Calculations on the (10-10) surface of La3BeVS7 in P63 (ending in La over S, S and BeS, from the bulk band edges) with HSE06 yield a VBM depth below vacuum of 3.02 eV.
With r2SCAN, we obtain for a (110)-oriented surface of hafnium sulfide HfS2 in Fd-3m (terminated by a half layer of HfS2 over HfS2, from the bulk band edges) a VBM depth below vacuum of 6.55 eV.
Calculations on a (10-1)-oriented surface of K4Mo2O6S2·3H2O in C2/c (terminated by K over S, from the bulk band edges) with HSE06 yield a VBM depth below vacuum of 6.24 eV.
Calculations on a (131)-oriented surface of Ca5GeSe6 in C2/m (terminated by Ca5GeSe6 over Ca5GeSe6, from the bulk band edges) with r2SCAN+rVV10 yield a VBM depth below vacuum of 4.85 eV.
Calculations on a (10-2)-oriented surface of Sb3AsTe6 in P2_1/m (terminated by Te over Te and Te, from the bulk band edges) with r2SCAN+rVV10 yield a VBM depth below vacuum of 4.69 eV.
Calculations on a (010)-oriented surface of Ba3TaAs3O in Pnma (terminated by Ba over As, from the bulk band edges) with HSE06 yield a VBM depth below vacuum of 3.49 eV.
With HSE06, we obtain for a (001)-oriented surface of BeCdSi2P4 in I-4 (terminated by a half layer of P over BeSi, from the bulk band edges) a VBM depth below vacuum of 6.38 eV.
Calculations on the (100) surface of BaLaMgRuO6 in I-4 (ending in half a plane of O over half a plane of O and BaLaMgRuO2, from the bulk band edges) with r2SCAN yield a VBM depth below vacuum of 5.55 eV.
Calculations on the (10-10) surface of Ba4Nb2O9 in P63/m (ending in 2 Ba (out of Ba2Nb2) over 2 O, O, O, 2 Nb (out of Ba2Nb2) and 2 O, from the bulk band edges) with r2SCAN yield a VBM depth below vacuum of 4.05 eV.
With HSE06, we obtain for a (210)-oriented surface of rubidium chromium vanadium oxide RbCrV2O7 in P2/c (terminated by 2 O over O, from the bulk band edges) a VBM depth below vacuum of 7.70 eV.
With HSE06, we obtain for a (11-20)-oriented surface of ZnP2N4 in R-3 (terminated by ZnP2 over 6 N, from the bulk band edges) a VBM depth below vacuum of 7.13 eV.
Calculations on the (210) surface of rock-salt CaSe in Fm-3m (ending in CaSe over CaSe, from the bulk band edges) with HSE06 yield a VBM depth below vacuum of 5.26 eV.
Calculations on the (001) surface of La2HfO5 in Pnma (ending in O over La, from the bulk band edges) with HSE06 yield a VBM depth below vacuum of 6.06 eV.
Calculations on a (101)-oriented surface of barium hafnium sulfide Ba2HfS4 in I4/mmm (terminated by a half layer of S over Ba, from the bulk band edges) with HSE06 yield a VBM depth below vacuum of 5.23 eV.
Calculations on the (10-10) surface of NaNbS2 in P63/mmc (ending in half a plane of NaNb over S, from the bulk band edges) with r2SCAN yield a VBM depth below vacuum of 3.08 eV.
With HSE06, we obtain for a (40-1)-oriented surface of TiGeTe6 in C2/m (terminated by Te over a half layer of Te, Te, a half layer of Te and Te, from the bulk band edges) a VBM depth below vacuum of 4.94 eV.
With HSE06, we obtain for a (110)-oriented surface of lanthanum gold antimonide La3Au3Sb4 in I-43d (terminated by a half layer of Sb over LaAu, from the bulk band edges) a VBM depth below vacuum of 4.93 eV.
Calculations on a (10-1)-oriented surface of alpha-Sr2Cu(BO3)2 (terminated by O (out of BO) over Sr, B (out of BO) and O, from the bulk band edges) with r2SCAN yield a VBM depth below vacuum of 4.56 eV.
Calculations on a (010)-oriented surface of LaB2O4Cl in P-1 (terminated by Cl over La, O and O, from the bulk band edges) with r2SCAN yield a VBM depth below vacuum of 7.72 eV.
Calculations on the (101) surface of In3SbS6 in P21/m (ending in half a plane of Sb over 3 S, from the bulk band edges) with r2SCAN+rVV10 yield a VBM depth below vacuum of 5.83 eV.
Calculations on a (010)-oriented surface of barium aluminum oxide Ba2Al6O11 in Pnnm (terminated by Ba over 2 O, from the bulk band edges) with HSE06 yield a VBM depth below vacuum of 4.66 eV.
Calculations on a (010)-oriented surface of Ca(H2SO4)2(HSO4)2 in P-1 (terminated by 2 H (out of H2O2) over 2 O (out of H2O2) and O, from the bulk band edges) with r2SCAN+rVV10 yield a VBM depth below vacuum of 8.84 eV.
Calculations on the (100) surface of BaYAgSe3 in P21/m (ending in Ag over Se, from the bulk band edges) with r2SCAN+rVV10 yield a VBM depth below vacuum of 4.95 eV.
With HSE06, we obtain for a (010)-oriented surface of barium aluminum oxide Ba3Al4O9 in P-1 (terminated by O over 2 Al, from the bulk band edges) a VBM depth below vacuum of 6.50 eV.